{"formula": "Mn3B7O13F boracite", "xc": "r²SCAN+U", "NN B–O separation [Å]": 1.37, "NN Mn–O separation [Å]": 2.12, "NN Mn–F separation [Å]": 2.17}
{"formula": "Ca4BiS2", "sg": "Cmcm", "xc": "r²SCAN+rVV10 shifted to the HSE06 gap", "static index of refraction (electronic only)": 2.92, "ion-clamped dielectric constant": 8.52, "n(589 nm)": 2.57, "long-wavelength birefringence": 0.225, "double refraction for 589 nm light": 0.325, "absorption threshold for vertical transitions at α = 1 μm⁻¹ [eV]": 0.89}
{"formula": "BaBiCuSe3", "sg": "P2_1/m", "xc": "r²SCAN+rVV10", "occupied Cu 3d band center relative to the valence band maximum [eV]": -1.88, "number of 4p electrons per selenium atom in filled states": 4.9, "occupied Se 4p band center relative to the valence band maximum [eV]": -3.01}
{"formula": "Sr6IrCu", "sg": "C2/m", "xc": "r²SCAN+rVV10", "principal EFG component Vzz at the Cu site [×10²¹ V/m²]": -1.10, "Cu-site field-gradient asymmetry parameter": 0.19, "Cu quadrupolar coupling constant CQ (absolute value) [MHz]": 5.88, "maximum copper nuclear quadrupole resonance (NQR) frequency [MHz]": 2.96}